Computed values

With r2SCAN, we obtain for Nb substituting for Zr in amorphous Ru50Zr50 (avg. over sites) (remark: this method missed its lab check; a learned potential made the glass; only 1 site gave a value; sites were chosen for an easy hop of the host's atom) a vacancy-mechanism activation energy referenced to Zr self-diffusion, ΔEm − Eb with Eb positive for attraction of 0.34 eV.

Calculations on Ta substituting for Zr in amorphous Cu50Zr50 (avg. over sites) with RPBE on r²SCAN geometries (remark: the same calculation in r2SCAN missed its lab check; a learned potential made the glass; only 1 site gave a value; sites were chosen for an easy hop of the host's atom) yield a vacancy-mechanism activation energy referenced to Zr self-diffusion, ΔEm − Eb with Eb positive for attraction of 0.70 eV.